DFT-r2SCAN predicts that a (001) slab of Mo2CoB2 (molybdenum cobalt boride) (space group No. 71) (terminated by half a plane of CoB2, with Mo beneath) has an E_surf of 3.7 J/m^2.
r2SCAN+rVV10 with HSE06 band edges gives Sn_In in copper indium ditelluride (space group No. 122) a zero-phonon line for hole capture in charge state 0 of 0.64 eV, a reorganization energy for hole capture by the q = 0 defect of 0.20 eV, a mean phonon energy of the q → q + 1 hole-capture transition with q = 0 of 14 meV, a lower limit of the Huang-Rhys parameter for hole capture at q = 0 of 14.2, a classical barrier for nonradiative hole capture in charge state 0 of 0.24 eV and a PL band maximum ħω_max for radiative capture of a VBM hole in charge state 0 of 0.44 eV.
r2SCAN on a learned potential's paths gives O migration by the vacancy mechanism in SrRuO3 (space group I4/mcm) (path: the easiest) a migration energy ΔEm of 1.78 eV.
DFT-HSE06 predicts that a Va_C-Ti_Si pair in 4H-carborundum has an E_bind (positive if bound) for p-type limit, EF = Ev of 0.75 eV, an E_bind (positive if bound) for EF = Ev + Eg/2 of 1.68 eV, an E_bind (positive if bound) for n-type limit, EF = Ec of 2.96 eV and an E_bind (positive if bound) for neutral defects of 1.95 eV.
DFT-r2SCAN predicts that a (100) slab of strontium scandate (space group No. 63) (SrSc2O4-terminated, with SrSc2O4 beneath) has a mean tensile surface stress (τ11 + τ22)/2 of 0.4 N/m.
r2SCAN with HSE06 band edges predicts that Al_Be in BeCdGe2P4 (space group No. 82) (growth conditions most conducive to defect formation) (remark: further charges may be stable) has a formation energy with the Fermi level at midgap of 0.03 eV.
DFT-r2SCAN gives a neutral O vacancy in BaAl4O7 (space group Pmn21) (site 4b at 0.13 0.73 0.83, O-rich) a formation energy before relaxation of 6.61 eV and a ΔM_net of 0.0 μ_B.
DFT-r2SCAN gives a (001) slab of Ta4MoFe intermetallic (space group No. 123) (Ta-terminated, with Fe beneath) a workfunction of 4.3 eV.
r2SCAN with HSE06 band edges gives Se_P in RuSi4P4 (space group No. 1) (1a site (0.34, 0.23, 0.76), most favorable growth conditions for the defect) a formation energy with the Fermi level at midgap of 0.84 eV.
r2SCAN+rVV10 predicts that Va_Si (q = 0) in Ba4SiP4 (space group No. 218) (6c position, (x, y, z) = (0.25, 0.5, 0), silicon-rich environment) has a ΔM_net of 0.0 μ_B.
DFT-HSE06 gives Va_Mg in chalcopyrite magnesium silicon arsenide (space group No. 122) (remark: further charges may be stable) a transition level (0/2+) above Ev of 0.11 eV, a transition level (0/2+) below Ec of 1.70 eV, an acceptor level (1-/0) above Ev of 0.46 eV, an acceptor level (1-/0) below Ec of 1.35 eV, a double acceptor level (2-/1-) above Ev of 0.78 eV and a double acceptor level (2-/1-) below Ec of 1.03 eV.
r2SCAN+rVV10 with HSE06 band edges gives Zr_Dy in Cs3Tb2DyS6 (cesium terbium dysprosium sulfide) (space group No. 12) (remark: further charges may be stable) a zero-phonon line for hole capture in charge state 0 of 2.50 eV, a reorganization energy for hole capture by the q = 0 defect of 0.37 eV, a mean phonon energy of the q → q + 1 hole-capture transition with q = 0 of 33 meV, a lower limit of the Huang-Rhys parameter for hole capture at q = 0 of 11.1, a classical barrier for nonradiative hole capture in charge state 0 of 3.11 eV and a PL band maximum ħω_max for radiative capture of a VBM hole in charge state 0 of 2.14 eV.
DFT-HSE06 gives K_i in KCdSb (potassium cadmium antimonide) (space group No. 129) a donor level (0/1+) above Ev of 0.36 eV and a donor level (0/1+) below Ec of 0.01 eV.
DFT-r2SCAN gives a neutral Rh vacancy in NiRhCuZn (space group F-43m) (Rh-rich) an E_form of 0.4 eV.
DFT-HSE06 gives a (100) slab of half-Heusler HfPdSn (HfSn-terminated, with Pd beneath, from the bulk band edges) a conduction band minimum below the vacuum level of 3.8 eV.
DFT-HSE06 gives a S_O-S_O pair in B4 zinc monoxide an E_bind (positive if bound) for (S_O-S_O) (q = 0) from S_O (q = 0) + S_O (q = 0) of -0.07 eV.
DFT-HSE06 predicts that Si on Hf's site next to Zr on Hf's site in monoclinic HfO2 (space group P21/c) (remark: shallow levels aren't counted) has a most positive stable net charge of 1 e.
r2SCAN+rVV10 with HSE06 band edges gives Ag_In in AgInGeTe4 (space group No. 82) (remark: further charges may be stable) an acceptor level (1-/0) above Ev of 0.14 eV, an acceptor level (1-/0) below Ec of 1.20 eV, a double acceptor level (2-/1-) above Ev of 0.42 eV and a double acceptor level (2-/1-) below Ec of 0.93 eV.
DFT-r2SCAN gives a (010) slab of Nd2Zn5Sn intermetallic (space group No. 63) (terminated by half a plane of Sn, with 2 Nd beneath and, on the other side, terminated by half a plane of Sn, with Zn beneath) a surface energy γ̄ (mean of top and bottom surfaces) of 1.15 J/m^2 and a mean tensile surface stress averaged over in-plane directions of 0.8 N/m.
r2SCAN with HSE06 band edges predicts that O vacancy in La2MgNiO6 (space group R-3) (remark: further charges may be stable) has a no. of unpaired e⁻ (charge +2) of 0.00, a no. of unpaired e⁻ (charge +1) of 1 and a no. of unpaired e⁻ (charge 0) of 0.00.
DFT-HSE06 predicts that a (010) slab of BaNd2NiO5 (barium neodymium nickel oxide) (space group No. 71) (terminated by 2 O, with BaNd2NiO beneath, from the bulk band edges) (remark: 4f levels left out) has a conduction band minimum below the vacuum level of 2.5 eV.
DFT-r2SCAN predicts that a (101) slab of Sc4TiN5 (scandium titanium nitride) (space group No. 139) (terminated by half a plane of Sc, with N, Sc, N, Sc, N and Ti beneath and, on the other side, terminated by half a plane of Sc, with N, Sc, N and Ti beneath) has a surface energy γ̄ (mean of top and bottom surfaces) of 2.96 J/m^2 and a mean tensile surface stress averaged over in-plane directions of -0.2 N/m.
r2SCAN+rVV10 with HSE06 band edges predicts that As_Ge in PdGeO4 (space group No. 12) (in equilibrium with the competing phases the host would decompose into) (remark: further charges may be stable) has a formation energy with the Fermi level at midgap of -0.38 eV.
When CoSi2 (Fm-3m) is measured, the work function is 4.4 eV. DFT-r2SCAN predicts that a (110) slab of fluorite-type cobalt disilicide (space group No. 225) (terminated by half a plane of CoSi2, with CoSi2 beneath) has a workfunction of 5.0 eV.
r2SCAN+rVV10 with HSE06 band edges predicts that Sm on Na's site in Na3SmBr6 (space group R-3) (site 6c at 0 0 0.31) has a N_unpaired (excluding 4f, q = +2) of 0.00, a N_unpaired (excluding 4f, q = +1) of 1 and a N_unpaired (excluding 4f, q = -1) of 3.
r2SCAN with HSE06 band edges predicts that Va_Nb in NbRhGe (niobium rhodium germanide) (space group No. 216) has a donor level (0/1+) above Ev of 0.94 eV, a donor level (0/1+) below Ec of 0.40 eV, an acceptor level (1-/0) above Ev of 0.99 eV, an acceptor level (1-/0) below Ec of 0.35 eV, a double acceptor level (2-/1-) above Ev of 1.06 eV and a double acceptor level (2-/1-) below Ec of 0.28 eV.
DFT-r2SCAN gives a (001) slab of dipalladium silicide (space group No. 129) (Pd-terminated, with Si beneath) an outward displacement of the outermost Pd atoms relative to the slab centre of -0.18 Å.
DFT-r2SCAN predicts that a random substitutional alloy of V0.75Al0.25B2 (space group No. 191) has a heat of formation of -0.6 eV atom⁻¹.
DFT-r2SCAN gives a (001) slab of Mn4Co5Ga intermetallic (space group No. 123) (terminated by half a plane of Ga, with Co beneath) a workfunction of 4.4 eV.
DD-RSH-CAM predicts that I on Se's site in LiGeSe2 (space group P-1) (site 2i at 0.26 0.66 0.07) (remark: further charges may be stable) has a transition level (1-/1+) above Ev of 1.93 eV and a transition level (1-/1+) below Ec of 0.67 eV.
DFT-r2SCAN predicts that Va_Ba (q = 0) in barium metatantalate (space group No. 55) (at the Ba-rich extreme) has a formation energy before relaxation of 11.34 eV.
Experimentally, Al2O3 (phase not stated) has an electron affinity of 1 eV. DFT-HSE06 gives a (110) slab of aluminum(III) oxide (space group No. 33) (terminated by AlO (out of Al5O8), with Al4O7 (out of Al5O8) and Al6O8 beneath, from the bulk band edges) a conduction band minimum below the vacuum level of 1.1 eV.